Calculated properties

HSE06 on r²SCAN+rVV10 geometries run on polar orthorhombic (Pca21) Hf0.5Zr0.5O2 with S on 6.25% of the anion sites, stress-free, one quasi-random Hf16Zr16O60S4 cell, uniform polarization reversal with the polar and spacer layers swapping roles (remark: not checked against measurements; may be too low, as this method's own top may lie elsewhere) finished: ferroelectric switching barrier = 81.1 meV per formula unit
r2SCAN run on polar orthorhombic HfO2 (space group Pca2_1) with 3.12% of the cations replaced by Ba and 3.12% by Mo, zero stress, single Hf30BaMoO64 SQS cell, homogeneous polarization switching with polar and spacer layers interchanged (remark: not checked against measurements) finished: ferroelectric switching barrier = 43.3 meV per formula unit, energy offset of the reversed-polarization state from the starting state, without dopant migration = 2.6 meV per formula unit, half the switched polarization along c = 49.6 μC/cm2
r²SCAN+rVV10 run on polar orthorhombic HfO2 (space group Pca2_1) with 6.25% of the cations replaced by La and 6.25% by Ta, uniform switching through the tetragonal structure, (001) film, ε_biax = 0%, one quasirandom Hf28La2Ta2O64 cell (remark: not checked against measurements; the tetragonal structure is distorted) finished: ferroelectric switching barrier = 56.7 meV per formula unit, energy offset of the reversed-polarization state from the starting state, without dopant migration = -6.3 meV per formula unit, half the switched polarization along c = 51.7 μC/cm2
HSE06 on r²SCAN+rVV10 geometries run on wurtzite ZnO with Cd on 8.33% of the cation sites, (0001) film at -1% biaxial strain, one quasi-random Zn44Cd4O48 cell, uniform polarization reversal through the layered hexagonal structure (remark: not checked against measurements) finished: ferroelectric switching barrier = 354.7 meV per formula unit
r²SCAN+rVV10 run on Hf0.5Zr0.5O2 (polar orthorhombic, No. 29) doped with La on 3.12% of cation sites and F on 1.56% of anion sites, stress-free, one Zr16Hf15LaO63F SQS, homogeneous ferroelectric reversal along the tetragonal-mediated path (remark: not checked against measurements) finished: ferroelectric switching barrier = 57.2 meV per formula unit, energy offset of the reversed-polarization state from the starting state, without dopant migration = 2.9 meV per formula unit, half the switched polarization along c = 51.4 μC/cm2
LDA run on wurtzite Al0.75Sc0.25N with 8.33% Mg and 8.33% Ti on the cation sublattice, cell relaxed to zero stress, single Al28Sc12Ti4Mg4N48 SQS, all units switched together via the layered hexagonal phase (remark: not checked against measurements) finished: ferroelectric switching barrier = 25.7 meV per formula unit, energy offset of the reversed-polarization state from the starting state, without dopant migration = 10.1 meV per formula unit, half the switched polarization along c = 104.7 μC/cm2
HSE06 on r²SCAN+rVV10 geometries run on polar orthorhombic Hf0.75Zr0.25O2 (S.G. 29, Pca21), 6.25% O site vacancies, uncompensated, stress-free, one Hf24Zr8O60 SQS, homogeneous ferroelectric reversal along the tetragonal-mediated path (remark: not checked against measurements) finished: ferroelectric switching barrier = 75.4 meV per formula unit
PBEsol run on polar orthorhombic ZrO2 (space group Pca2_1) with 3.12% of the cations replaced by Sc and 3.12% by V, zero stress, single Zr30ScVO64 SQS, homogeneous polarization switching via Pbcm, O ions crossing the cation planes (remark: not checked against measurements) finished: ferroelectric switching barrier = 128.7 meV per formula unit, energy offset of the reversed-polarization state from the starting state, without dopant migration = -0.8 meV per formula unit, half the switched polarization along c = 70.6 μC/cm2
r²SCAN+rVV10 run on polar orthorhombic HfO2 (space group Pca2_1) with 3.12% of the cations replaced by Ba and 6.25% by Nb, zero stress, single Hf29Nb2BaO64 SQS cell, homogeneous polarization switching with polar and spacer layers interchanged (remark: not checked against measurements; another path to the same state is lower) finished: ferroelectric switching barrier = 71.9 meV per formula unit
r2SCAN run on ZrO2 (polar orthorhombic, No. 29) doped with V on 6.25% of cation sites and N on 3.12% of anion sites, zero stress, single Zr30V2O62N2 SQS, homogeneous polarization switching via Pbcm, O ions crossing the cation planes (remark: not checked against measurements) finished: ferroelectric switching barrier = 136.5 meV per formula unit, energy offset of the reversed-polarization state from the starting state, without dopant migration = 0.2 meV per formula unit, half the switched polarization along c = 73.8 μC/cm2
HSE06 on r²SCAN+rVV10 geometries run on polar orthorhombic (Pca21) HfO2 with Mg on 6.25% of the cation sites and Ta on 12.5% of the cation sites, stress-free, one quasi-random Hf26Ta4Mg2O64 cell, lowest unconstrained path found for polarization reversal in 32 formula units (remark: not checked against measurements; the saddle is unconfirmed) finished: ferroelectric switching barrier = 12.3 meV per formula unit
r²SCAN+rVV10 run on lanthanum-doped HfO2 in the polar Pca2_1 phase, La on 6.25% of cation sites with compensating V_O on 1.56% of O sites, uniform switching through the tetragonal structure, (111) film, ε_biax = +3%, one quasirandom Hf30La2O63 cell (remark: not checked against measurements; probably an upper bound; the tetragonal structure is no minimum here, so the path may pass by others) finished: ferroelectric switching barrier = 45.3 meV per formula unit